First-principles data

According to SevenNet-0+D3(BJ) (machine-learned potential), monoclinic Sr2ZrSnO6 [C2/m] has a ΔH_f of -2.89 eV/atom.
At the r²SCAN level, TiTaCoAl [Pmmm] (remark: doubtful: it includes the strain energy of another functional's geometry) shows a ΔH_f of -0.18 eV/atom.
According to PBE, tetragonal Ir2Pt2AlAs [P4mm] has a ΔH_f of -0.23 eV/atom.
At the rev-vdW-DF2 level, K3BaSe2Cl [P4/mmm] shows a ΔH_f of -1.58 eV/atom.
Measurements on PdSi (Pnma) find a formation enthalpy of -57.8 kJ/mol. According to SevenNet-l3i5 (machine-learned potential), MnP-type PdSi [Pnma] has a ΔH_f of -0.54 eV/atom.
According to LDA, Ca2RhO4 [Cmce] (remark: doubtful) has a ΔH_f of -2.59 eV/atom.
According to PBEsol, SiGeN2O [P21] has a ΔH_f of -1.22 eV/atom.
At the PET-OMat-S (machine-learned potential) level, rhombohedral Ga4InN5 [R-3m] shows a ΔH_f of 0.06 eV/atom.
According to PET-MAD-S 1.6 (machine-learned potential), tetragonal Pb4SnSe5 [I4/mmm] has a ΔH_f of -0.63 eV/atom.
According to PBE, LiCaAlF6 [P312] has a ΔH_f of -3.54 eV/atom.
According to TPSS, tetragonal Mn3Fe3Sn2N2 [P-4m2] (remark: doubtful: it includes the strain energy of another functional's geometry) has a ΔH_f of -0.12 eV/atom.
According to r²SCAN, rhombohedral BiRuFe2O6 [R3] (remark: not the ground state; doubtful: it includes the strain energy of another functional's geometry) has a ΔH_f of -1.26 eV/atom.
At the r²SCAN level, orthorhombic PtPdGeSi [Pmc2_1] (remark: doubtful: it includes the strain energy of another functional's geometry) shows a ΔH_f of -0.51 eV/atom.
According to r²SCAN, triclinic PbSiGe2 [P1] (P1 configuration, 58% heteroatomic pairs) has a ΔH_f of 0.20 eV/atom.
According to LDA, Pb3P2As4I4 [P3m1] (remark: doubtful: it includes the strain energy of another functional's geometry) has a ΔH_f of 0.12 eV/atom.
In the lab, YAlO3 (perovskite, Pnma) shows a formation enthalpy of -1813.4 kJ/mol (298 K). According to MACE-MPA-0 (machine-learned potential), YAlO3 [Cm] has a ΔH_f of -3.20 eV/atom.